First-principles data

HSE06 predicts that the (11-20) facet of CuPt-ordered GaInSb2 [R3m, rhombohedral] (8.9 Å thick film) has an electron affinity of 3.68 eV.
PBEsol gives PbCdS2O6 [Pm] a lattice constant a of 4.363 Å, a lattice constant b of 5.236 Å, a lattice constant c of 6.210 Å, a density of 5.918 g/cm³, a mean distance to the nearest neighbour of 1.731 Å and a β of the conventional cell of 108.4 °.
optB88-vdW gives zinc-blende silicon carbide a longitudinal speed of sound in a polycrystal of 12.18 km/s, a transverse speed of sound in a polycrystal of 7.838 km/s and an elastic Debye temperature of 1172 K. Experimentally, it has a longitudinal speed of sound of 11.2 km/s (cubic) and a Debye temperature of 1200 K (3C, 300 K). Experimentally, SiC (phase not stated) has a transverse speed of sound of 7750 m/s, or 7.75 km/s (ceramic, ultrasonic pulse-echo).
PBEsol gives the (100) facet of PdIrGe [P4/nmm, tetragonal] (7.7 Å thick film) a work function of 4.95 eV.
LDA predicts that Al3Ga3N5P [P3m1, trigonal] has a density of states within about 0.4 eV of the Fermi level of 0.063 states/eV per atom.
AM05 predicts that Na5Li3O4 [P-43m] has a calculated band gap of 2.81 eV.
MACE-MPA-0 (machine-learned potential) predicts that the (11-20) surface of NiAgAl2 [R3m] (7.1 Å film) has a surface energy of 1.08 J/m2.
PBE+D3(BJ) gives Ga2SeS [P3m1] a calculated smallest direct gap of 1.153 eV.
PBE gives substitutional gallium on the silicon site (Ga_Si) (11-fold site) in Ni7Si4 [P-6m2, hexagonal] (with 25% gallium) (remark: doubtful: the average over energy may be far from the value at the Fermi level itself, and can even change the other way) a density of states within about 0.4 eV of the Fermi level of 0.537 states/eV per atom.
PET-OMat-S (machine-learned potential) gives the (010) surface of IrNiGeSi [Pmc21] (11.8 Å film) a surface energy of 2.30 J/m2.
r2SCAN predicts that an ultrathin sheet of MoWSe4 [Pmma, orthorhombic] (2-layer) has a hole mass (harmonic mean over directions) of 1.184 m_e.
PBEsol predicts that NiCuAl [P3m1] has a density of states within about 0.2 eV of the Fermi level of 0.457 states/eV per atom.
PET-OMat-S (machine-learned potential) gives a sheet of AlB3N4 an energy of formation of -0.99 eV/atom.
PBEsol gives the (11-20) surface of MgCdZn2S4 [P3m1] (3.9 Å film) a mean distance to the nearest neighbour of 2.282 Å, a distance between the film's outermost nuclei of 2.494 Å and a shortest distance between two atoms of 2.238 Å.
r2SCAN gives FeB-type hafnium monosilicide a density of states within about 0.2 eV of the Fermi level of 0.199 states/eV per atom.
LDA gives the (101) facet of Sr-122 (SrFe2As2) [I4/mmm, tetragonal] (11.3 Å thick film) (remark: doubtful) a work function of 4.60 eV.